Within r2SCAN, an In atom (with a share of the trapped electrons; neighbours O at 2.08, 2.23, 2.41 and 2.51 Å; nearest metal Ga at 2.69 Å; 1.58 Å from the defect) at an O vacancy holding one H (charge -1; as H on metal; the missing O was bonded to 1 In and 2 Ga; nearest metals Ga at 1.5 Å, In at 1.6 Å, Ga at 2.3 Å, Ga at 3.3 Å and In at 3.4 Å) in a-InGaO (In:Ga = 1:2) (remark: a learned potential made the glass; metals trap two of the electrons, and in HSE06 such forms are almost never as stable as charge +1) is found to have a change in atomic-sphere s occupancy Δns (same atom, with the defect minus without) of 0.12.